Simulation summary

[r2SCAN] BaLaRh4 intermetallic [F-43m]: 4d orbital population per Rh atom (occupied states) = 8.4, DOS-weighted average of E − EF over occupied Rh 4d states = -1.94 eV
[r2SCAN] Au2SbSe [Cm]: 5d orbital population per Au atom (occupied states) = 9.6, DOS-weighted average of E − EF over occupied Au 5d states = -4.08 eV, 5s orbital population per Sb atom (occupied states) = 1.9, DOS-weighted average of E − EF over occupied Sb 5s states = -8.80 eV, 5p orbital population per Sb atom (occupied states) = 3.1, DOS-weighted average of E − EF over occupied Sb 5p states = -3.10 eV
[r2SCAN] CsAgPbF6 [P312]: 5p orbital population per Cs atom (occupied states) = 6.0, centroid of the occupied Cs 5p PDOS (E_VBM = 0) = -6.22 eV, 4d orbital population per Ag atom (occupied states) = 10, centroid of the occupied Ag 4d PDOS (E_VBM = 0) = -0.50 eV, 6s orbital population per Pb atom (occupied states) = 0.8, centroid of the occupied Pb 6s PDOS (E_VBM = 0) = -8.07 eV
[r²SCAN+U+rVV10] In2CrTiF8 (indium chromium titanium fluoride) [P-1]: 5s orbital population per In atom (occupied states) = 1.7, centroid of the occupied In 5s PDOS (E_VBM = 0) = -2.14 eV, 5p orbital population per In atom (occupied states) = 0.6, centroid of the occupied In 5p PDOS (E_VBM = 0) = -4.47 eV, 3d orbital population per Cr atom (occupied states) = 3.9, centroid of the occupied Cr 3d PDOS (E_VBM = 0) = -4.00 eV
[r2SCAN] Ti8VSb2 (titanium vanadium antimonide) [Immm]: 5p orbital population per Sb atom (occupied states) = 3.8, DOS-weighted average of E − EF over occupied Sb 5p states = -4.21 eV
[r2SCAN] VCrFe6 intermetallic [Pm-3]: 3d orbital population per V atom (occupied states) = 4.0, DOS-weighted average of E − EF over occupied V 3d states = -2.11 eV, 3d orbital population per Cr atom (occupied states) = 5.1, DOS-weighted average of E − EF over occupied Cr 3d states = -2.64 eV, 3d orbital population per Fe atom (occupied states) = 6.7, DOS-weighted average of E − EF over occupied Fe 3d states = -2.73 eV
[r²SCAN+rVV10] Zr2La2O5Te2 [I4/mmm]: 5d orbital population per La atom (occupied states) = 1.6, centroid of the occupied La 5d PDOS (E_VBM = 0) = -3.49 eV, 4f orbital population per La atom (occupied states) = 0.2, centroid of the occupied La 4f PDOS (E_VBM = 0) = -2.40 eV, 4d orbital population per Zr atom (occupied states) = 1.8, centroid of the occupied Zr 4d PDOS (E_VBM = 0) = -5.55 eV
[r²SCAN+rVV10] Tl3YBi2Se6 (thallium yttrium bismuth selenide) [C2/m]: 6p orbital population per Bi atom (occupied states) = 2.3, 4p orbital population per Se atom (occupied states) = 4.6, centroid of the occupied Se 4p PDOS (E_VBM = 0) = -2.36 eV
[r2SCAN] FeRu2Al3 intermetallic [P4/mmm]: 3d orbital population per Fe atom (occupied states) = 6.8, DOS-weighted average of E − EF over occupied Fe 3d states = -2.84 eV, 4d orbital population per Ru atom (occupied states) = 7.7, DOS-weighted average of E − EF over occupied Ru 4d states = -2.37 eV, 3p orbital population per Al atom (occupied states) = 2.1, DOS-weighted average of E − EF over occupied Al 3p states = -3.97 eV
[r2SCAN] YNiSn3 [I4mm]: 4d orbital population per Y atom (occupied states) = 2.1, DOS-weighted average of E − EF over occupied Y 4d states = -2.76 eV, 3d orbital population per Ni atom (occupied states) = 9.0, DOS-weighted average of E − EF over occupied Ni 3d states = -2.56 eV, 5s orbital population per Sn atom (occupied states) = 1.5, DOS-weighted average of E − EF over occupied Sn 5s states = -7.70 eV
[r²SCAN+rVV10] Sr3US6 (strontium uranium sulfide) [R-3c]: 6d orbital population per U atom (occupied states) = 3.1, 5f orbital population per U atom (occupied states) = 2.8, centroid of the occupied U 5f PDOS (E_VBM = 0) = -1.31 eV, 3p orbital population per S atom (occupied states) = 4.8, centroid of the occupied S 3p PDOS (E_VBM = 0) = -1.74 eV
[r2SCAN] Na2Cr2HfS6 [C2/m]: 3d orbital population per Cr atom (occupied states) = 4.7, centroid of the occupied Cr 3d PDOS (E_VBM = 0) = -1.94 eV, 5d orbital population per Hf atom (occupied states) = 2.6, 3p orbital population per S atom (occupied states) = 4.8, centroid of the occupied S 3p PDOS (E_VBM = 0) = -2.54 eV
[r2SCAN] CoNi2Sb6 (cobalt nickel antimonide) [P-31m]: 5p orbital population per Sb atom (occupied states) = 3.3, DOS-weighted average of E − EF over occupied Sb 5p states = -3.21 eV
[r2SCAN] Hf2TiPt4Sb4 (hafnium titanium platinum antimonide) [I-42m]: 5d orbital population per Hf atom (occupied states) = 3.0, centroid of the occupied Hf 5d PDOS (E_VBM = 0) = -2.99 eV, 3d orbital population per Ti atom (occupied states) = 2.8, centroid of the occupied Ti 3d PDOS (E_VBM = 0) = -2.03 eV, 5d orbital population per Pt atom (occupied states) = 8.9, centroid of the occupied Pt 5d PDOS (E_VBM = 0) = -4.09 eV
[r2SCAN] Pt7ZnBi2P2 (platinum zinc bismuth phosphide) [I4/mmm]: 6p orbital population per Bi atom (occupied states) = 3.0, DOS-weighted average of E − EF over occupied Bi 6p states = -3.50 eV, 3p orbital population per P atom (occupied states) = 3.5, DOS-weighted average of E − EF over occupied P 3p states = -4.84 eV
[r2SCAN] PtAu4 [Cmmm]: 5d orbital population per Pt atom (occupied states) = 9.2, DOS-weighted average of E − EF over occupied Pt 5d states = -2.43 eV, 5d orbital population per Au atom (occupied states) = 9.7, DOS-weighted average of E − EF over occupied Au 5d states = -4.12 eV